Within r²SCAN, an O atom (bonded to 2 In and 2 Ga; 3.59 Å from the defect) at an O vacancy holding one H (charge +1; as H on metal; the missing O was bonded to 3 In and 1 Ga; nearest metals In at 2.1 Å, Ga at 2.1 Å, In at 2.4 Å, In at 2.6 Å and In at 3.3 Å) in non-crystalline In-Ga oxide of metal composition In:Ga = 2:1 (remark: not checked against measurements; a learned potential made the glass; without the cell's charged background, about 0.2 eV higher per unit of positive charge; with the core hole its sign may differ) is found to have a ΔE_B(O 1s, initial state) with respect to the pristine-film O average of 0.42 eV and an initial-state chemical shift of the O 1s XPS binding energy from the same atom's defect-free value of -0.07 eV.

Sb-doped m-HfO2 (P21/c), 18.8 cat% Sb, with 4.69% compensating O vacancies (stress-free, Hf26Sb6O61 SQS supercell, one configuration) was studied in LDA (remark: not checked against measurements), where its calculated energy band gap (counting any defect levels) equals 1.69 eV.

Within ωB97M-V/SMD//B3LYP-D4, the silicon nitride cluster model Si(NHSiH3)2(OH)-NHSiH3 at the first transition state of its H2SO4-facilitated Si–N hydrolysis in water (3 further explicit waters, etchant at 1 mol/L, its parts already together, associative path; at this point: Si-O forms) is found to have a bond order (Wiberg) of the Si–N linkage to the departing fragment of 0.53, an IAO atomic charge at the Si centre of 1.78 e, an IAO-derived partial atomic charge on the N being displaced of -0.95 e and a bond order (Wiberg) of the nascent Si–O bond of 0.11.

Within r²SCAN, an O atom (bonded to 2 In and 1 Zn; 2.44 Å from the defect) at interstitial H (charge -1; as a hydroxyl; nearest metals Zn at 2.3 Å, Zn at 2.5 Å, Zn at 2.6 Å, In at 2.7 Å and Ga at 3.3 Å) in amorphous InGaZnO4 (remark: such values missed their lab check; a learned potential made the glass; it may ionize in a larger cell; metals trap two of the electrons, and in HSE06 such forms are almost never as stable as charge +1) is found to have a ¹⁷O quadrupole coupling constant (C_Q) of 4.63 MHz and a quadrupolar asymmetry of 0.15.